First-principles data

LAK run on ZrAuCu2Ni2 (Imm2, No. 44) (remark: doubtful: the average over energy may be far from the value at the Fermi level itself, and can even change the other way) finished: D(E) averaged from about 0.4 eV below to about 0.4 eV above EF = 0.530 states/eV per atom